Calculated properties

At the LC-ωPBE level, TlYSSe in P6̄m2 shows a min. optical phonon freq. at Γ (imag. as negative) of 33.07 cm-1. According to HSE06, Ti4NbMo3C4 in R3m has a ΔEf of -0.49 eV per atom. At the SevenNet-l3i5 (machine-learned potential) level, CuCoBaP₂ in I4̄m2 shows an elastic tensor component C44 of 41.06 GPa, a VRH Poisson's ratio of 0.304, an aggregate compressional wave velocity VP of 4.792 km/s, a vt (polycrystal) of 2.543 km/s and a Debye temperature from elastic constants of 319.4 K. According to r²SCAN, TlK₂RbI₄ in P2/m (remark: without LO-TO splitting) has a maximum zone-center phonon frequency (no LO-TO splitting) of 116 cm-1. At the PBEsol+D3 level, Cu3CdZn2O6 in P3m1 (remark: doubtful) shows a net magnetization of 0.00 μB/atom. At the HISS level, Al₂YSc₂N₅ in R3m (remark: without LO-TO splitting) shows a maximum zone-center phonon frequency (no LO-TO splitting) of 770 cm-1. According to PET-OMAD-S (machine-learned potential), Al₂PtSrSi in I4mm has a bulk modulus K of 85 GPa. At the N12 level, IrAsSe in P213 shows a ΔEf of -0.50 eV per atom. According to HSE06, Ti₄SiC₂Sb in P6̄m2 has a theoretical E_gap of 0.00 eV. At the r²SCAN level, ordered Mg₀.₅Cd₀.₂₅Zn₀.₂₅Te in P4̄m2 (ε_biax = +2% in the (110) plane) shows a V/N of 33.2 Å³ per atom. According to CHGNet 0.3.0 (machine-learned potential), CaSr3S4 in P4/mmm (+1.5% biaxial strain in the (100) plane) has a V/N of 27.3 Å³ per atom. At the r²SCAN level, HgP₂ in Pna2₁ (remark: doubtful) shows an electron effective mass of 0.24 mₑ. At the r²SCAN level, Al2GeSe in I-42d shows an electron effective mass of 0.34 mₑ. According to HSE06, Cd₂Pd₂MgBa in P3̄m1 has an electronic DOS in a window of about ±0.2 eV centered on the Fermi energy of 0.335 states/eV per atom, an elastic tensor component C11 of 74.45 GPa, an elastic tensor component C12 of 81.00 GPa, an elastic tensor component C13 of 20.45 GPa, an elastic tensor component C33 of 67.92 GPa and an elastic tensor component C44 of 14.23 GPa. At the r²SCAN level, SrRuSn3 in I4mm shows a V/N of 25.9 Å³ per atom. At the Stillinger-Weber (force field) level, ordered ZnS₀.₈Se₀.₂ in R3m shows a min. optical phonon freq. at Γ (imag. as negative) of 46.79 cm-1.